When Sc3PtZn (Cmcm, #63) is calculated with r²SCAN, the DOS at E_F with SOC is 0.65 per eV per atom and the cohesive energy per atom with spin-orbit coupling (SOC) is 4.43 eV/atom.
We ran r²SCAN on Cu3Co3Te8 (R-3m) and found that its unscreened plasma energy of the conduction electrons is 3.17 eV, its lowest principal unscreened plasma frequency is 3.07 eV, its lowest plasmon energy is 17.67 eV, its percentage of solar radiation absorbed by an opaque slab is 49 %, its daylight transmittance of a 10 nm film is 29 % and its width of the hyperbolic frequency range is 0.00 eV.
We ran r²SCAN on Pd2PtCu5 (I4/mmm, #139) and found that its CIE 1976 lightness is 83, its a* is 1, its b* value is 5 and its colour coordinate C* (CIELAB) is 5.
We ran r²SCAN+rVV10 on Y6PtTe5 (C2/m, #12) and found that its Te 5p electron count per atom (filled states) is 4.6 and its occupied Te 5p band centre relative to E_F is -4.03 eV.